Simulation summary

Crystal & Symmetry & Case & Theory & Remark & Result \\
\hline
CdI2-type HfS2 & - & Zn_Hf & DD-RSH-CAM & - & Zn–S nearest-neighbour bond length for charge 0 2.30 angstrom; Zn displacement from the ideal lattice site, charge state 0 0.96 angstrom; Zn–S nearest-neighbour bond length for charge -2 2.55 angstrom; Zn displacement from the ideal lattice site, charge state -2 0.02 angstrom \\
molybdenite (MoS2) & P63/mmc & Zn_Mo & DD-RSH-CAM & this charge state isn't settled & Zn–S nearest-neighbour bond length for charge -4 2.44 angstrom; Zn displacement from the ideal lattice site, charge state -4 0.02 angstrom \\